Simulation summary

| Formula | Space group | Method | Remark | Energy relative to the composition-weighted average of KLiTa₂O₆ and KNaTa₂O₆ in their Pmm2 forms [meV atom⁻¹] |
|---|---|---|---|---|
| orthorhombic ordered K₀.₅Na₀.₂₅Li₀.₂₅TaO₃ | Amm2, No. 38 | DFT-r2SCAN | doubtful: it includes the strain energy of another functional's geometry | 2.009 |